When CO adsorbed on amorphous SiO2 with 2.1 OSiMe3 and 2.1 OH per nm² (coverage 0.69 per nm², intact) is calculated with r2SCAN+rVV10 (remark: one small patch, and a learned potential made the glass; the surface is metastable, as it has a lower form; at best metastable, as a reacted form is lower in r2SCAN+rVV10), the total Bader charge summed over the adsorbate atoms, net of nuclear charge is 0.00 e and the adsorption-induced vacuum level shift is 0.01 eV.

When CoCp(CO)2 adsorbed on Si(100)-(2×1), with one NH2 and one H on each dimer, and every NH2 on the same side of the row (molecular adsorbate, areal density 0.85 nm⁻²) is calculated with r2SCAN+rVV10, the total Bader charge summed over the adsorbate atoms, net of nuclear charge is -0.01 e and the adsorption-induced vacuum level shift is -0.49 eV.

We ran r2SCAN+rVV10 on atomic I/Cu(111), clean surface (coverage of 1.14 nm⁻²) and found that its total Bader charge summed over the adsorbate atoms, net of nuclear charge is -0.30 e, its work function shift upon adsorption is -0.15 eV and its adsorbate spin magnetic moment from Hirshfeld partitioning (absolute value) is 0.00 μ_B.

When CH2C(C)CH2 adsorbed on Mo/N-terminated β-Mo2N(001) is calculated with rev-vdW-DF2, the q_Bader(ads) is -1.32 e, the ΔΦ upon adsorption (1 adsorbate per 1.08 nm²) is -0.03 eV and the wavenumber of the stiffest harmonic adsorbate mode is 3086 cm⁻¹.

When Ta(NH3)I5 adsorbed on N-terminated ε-TaN(10-11) is calculated with rev-vdW-DF2 (remark: some starts fell apart, so it may be short-lived), the q_Bader(ads) is -0.81 e, the ΔΦ upon adsorption (1 adsorbate per 1.12 nm²) is 0.26 eV and the wavenumber of the stiffest harmonic adsorbate mode is 3405 cm⁻¹.

We ran r2SCAN+rVV10 on TiF4 on an isolated monolayer of MoS2 (molecular adsorbate, areal density 0.72 nm⁻²) and found that its total Bader charge summed over the adsorbate atoms, net of nuclear charge is -0.05 e and its adsorption-induced vacuum level shift is 0.17 eV.

We ran r2SCAN+rVV10 on 1,3-dimethylimidazol-2-ylidene adsorbed on bare Cu2O(111) (molecular adsorbate, areal density 0.81 nm⁻²) (remark: at best metastable, as a reacted form is lower in r2SCAN+rVV10) and found that its total Bader charge summed over the adsorbate atoms, net of nuclear charge is 0.21 e and its adsorption-induced vacuum level shift is -1.40 eV.

We ran rev-vdW-DF2 on Mo(cyclo[C(CH2CH2)CHCHCHCH])(ads) on molybdenum (110) and found that its q_Bader(ads) is -1.62 e, its ΔΦ upon adsorption (1 adsorbate per 1.12 nm²) is -1.10 eV and its wavenumber of the stiffest harmonic adsorbate mode is 3060 cm⁻¹.

We ran rev-vdW-DF2 on Al(CH3)3 on Al/Ru(0001) at an Al precoverage of 13.8 atoms/nm² (supercell area of 1.02 nm²) (remark: an adsorbed state may be short-lived) and found that its q_Bader(ads) is -0.17 e, its adsorbate-induced work function change is 0.20 eV and its wavenumber of the stiffest harmonic adsorbate mode is 3004 cm⁻¹.

We ran rev-vdW-DF2 on the CH3CH adsorbate on Ir(111) and found that its q_Bader(ads) is -0.13 e, its ΔΦ upon adsorption (1 adsorbate per 1.03 nm²) is -0.51 eV and its wavenumber of the stiffest harmonic adsorbate mode is 2973 cm⁻¹.

When CH2C* on N/Ti-terminated TiN(100) is calculated with rev-vdW-DF2, the q_Bader(ads) is -0.22 e, the ΔΦ upon adsorption (1 adsorbate per 1.07 nm²) is 0.21 eV and the wavenumber of the stiffest harmonic adsorbate mode is 3099 cm⁻¹.

When Pt(PF3) adsorbate on PtSi(011) with Si termination, indexed with axes b < a < c is calculated with rev-vdW-DF2, the q_Bader(ads) is -0.58 e, the ΔΦ upon adsorption (1 adsorbate per 1.58 nm²) is 0.06 eV and the wavenumber of the stiffest harmonic adsorbate mode is 848 cm⁻¹.

We ran rev-vdW-DF2 on adsorbed SiCl3 on the Ni-terminated (100) surface of δ-Ni2Si (axis convention b < a < c) and found that its q_Bader(ads) is -0.11 e, its ΔΦ upon adsorption (1 adsorbate per 1.05 nm²) is 0.38 eV and its wavenumber of the stiffest harmonic adsorbate mode is 513 cm⁻¹.

When the CH2CCHCH adsorbate on Rh(111) is calculated with rev-vdW-DF2, the q_Bader(ads) is -0.43 e, the ΔΦ upon adsorption (1 adsorbate per 1.01 nm²) is -0.60 eV and the wavenumber of the stiffest harmonic adsorbate mode is 3020 cm⁻¹.

We ran rev-vdW-DF2 on CHNH2* on Al/Ir-terminated IrAl(110) and found that its q_Bader(ads) is 0.10 e, its ΔΦ upon adsorption (1 adsorbate per 1.02 nm²) is -1.05 eV and its wavenumber of the stiffest harmonic adsorbate mode is 3488 cm⁻¹.

When HF on hydroxylated m-ZrO2 (-111) with 2.3 on-top OH, 2.3 bridging OH and 2.3 co-adsorbed H2O molecules per nm² (molecular adsorbate, areal density 0.75 nm⁻²) is calculated with r2SCAN+rVV10 (remark: at best metastable, as a reacted form is lower in r2SCAN+rVV10), the total Bader charge summed over the adsorbate atoms, net of nuclear charge is -0.06 e and the adsorption-induced vacuum level shift is 0.36 eV.

We ran rev-vdW-DF2 on SiH2I2 adsorbed on Si-terminated CoSi2(111) precovered with 4.0 (Cp) per nm² (1.49 nm² cell) and found that its q_Bader(ads) is 0.03 e, its adsorbate-induced work function change is 0.00 eV and its wavenumber of the stiffest harmonic adsorbate mode is 2216 cm⁻¹.

When EtSH adsorbed on Ge(100)-(2×1), with one Cl on each dimer atom (molecular adsorbate, areal density 0.78 nm⁻²) is calculated with r2SCAN+rVV10, the total Bader charge summed over the adsorbate atoms, net of nuclear charge is 0.02 e and the adsorption-induced vacuum level shift is -0.10 eV.

When EtCOOH adsorbed on bare RuO2(110) (molecular adsorbate, areal density 0.85 nm⁻²) is calculated with r2SCAN+rVV10 (remark: the slab's magnetism is unchecked; the slab's magnetism is probably much exaggerated; at best metastable, as a reacted form is lower in r2SCAN+rVV10), the total Bader charge summed over the adsorbate atoms, net of nuclear charge is 0.07 e, the work function shift upon adsorption is -0.61 eV and the adsorbate spin magnetic moment from Hirshfeld partitioning (absolute value) is 0.00 μ_B.

We ran rev-vdW-DF2 on Sc(cyclo[C(CH2)CHCHCHCH])(MeCp)2 adsorbed on Al/Sc-terminated Al3Sc(111) (remark: a bond is so stretched that an adsorbate may be little more than its pieces) and found that its q_Bader(ads) is -1.22 e, its ΔΦ upon adsorption (1 adsorbate per 2.03 nm²) is -0.74 eV and its wavenumber of the stiffest harmonic adsorbate mode is 3150 cm⁻¹.

When MoI2 bound to the silicon-terminated (10-11) face of hexagonal-phase MoSi2 is calculated with rev-vdW-DF2, the q_Bader(ads) is -0.30 e, the ΔΦ upon adsorption (1 adsorbate per 1.07 nm²) is 0.08 eV and the wavenumber of the stiffest harmonic adsorbate mode is 257 cm⁻¹.

We ran r2SCAN+rVV10 on clean amorphous InGaZnO4 with adsorbed SiH3(NiPr2) (molecular adsorbate, areal density 0.86 nm⁻²) (remark: partly dissociated, with a bond stretched by over 18%; one small patch, and a learned potential made the glass; at best metastable, as a reacted form is lower in r2SCAN+rVV10; a bond of the surface opens) and found that its total Bader charge summed over the adsorbate atoms, net of nuclear charge is 0.46 e and its adsorption-induced vacuum level shift is -1.42 eV.

When the Si(CH3)3 adsorbate on Pt(111) is calculated with rev-vdW-DF2, the q_Bader(ads) is 0.61 e, the ΔΦ upon adsorption (1 adsorbate per 1.29 nm²) is -0.55 eV and the wavenumber of the stiffest harmonic adsorbate mode is 2995 cm⁻¹.

We ran r2SCAN+rVV10 on hexafluoroacetylacetone (enol) adsorbed on bare rutile SnO2(110) (molecular adsorbate, areal density 0.78 nm⁻²) (remark: at best metastable, as a reacted form is lower in r2SCAN+rVV10) and found that its total Bader charge summed over the adsorbate atoms, net of nuclear charge is -0.19 e and its adsorption-induced vacuum level shift is -0.11 eV.